{"formula": "CoNi3Si8", "sg": "R-3m", "case": "strained +2.25% in shear between [1-100] and [11-20]", "xc": "GGA-PBE", "near-Fermi-level density of states (DOS, window half-width ≈ 0.4 eV) [states/eV per atom]": 0.234, "ΔE vs. the undeformed cell [meV atom⁻¹]": 1.457, "shear stress [GPa]": 1.610}
{"formula": "MoCrO5S", "sg": "Pm", "case": "-1.5% biaxial strain in the (001) plane, other dimensions held", "xc": "LDA", "remark": "doubtful: it relaxed to a cell whose proportions differ from the given one's by over 8%", "ΔE vs. the undeformed cell [meV atom⁻¹]": 3.544, "average in-plane normal stress (+ tensile, − compressive) [GPa]": -2.564}
{"formula": "SbFeO2F2", "sg": "C2/c", "xc": "r²SCAN", "minimum first-shell coordination distance d_min of F [Å]": 1.976, "distance from fluorine to the furthest atom in its first coordination sphere [Å]": 1.987}
{"formula": "NbSi4C5", "sg": "P3m1", "xc": "r²SCAN", "formation enthalpy [eV per atom]": -0.16}